Computed values

InGaZnO4 (amorphous, low density, 5.24 g/cm³), In atom (neighbours O at 2.14, 2.15, 2.18, 2.33 and 2.54 Å; nearest metal Zn at 2.99 Å; 2.01 Å from the defect) with the most spin in its sphere at an O vacancy (charge +1; the missing O was bonded to 2 In and 1 Zn; nearest metals In at 2.0 Å, In at 2.0 Å, Zn at 2.2 Å, Zn at 3.1 Å and Ga at 3.1 Å) by DFT-r2SCAN (remark: a learned potential made the glass; this form is never the stable one in HSE06) → net s spin on the atom (in its PAW sphere) 0.103 electrons, net p spin on the atom (in its PAW sphere) 0.057 electrons, net d spin on the atom (in its PAW sphere) 0.007 electrons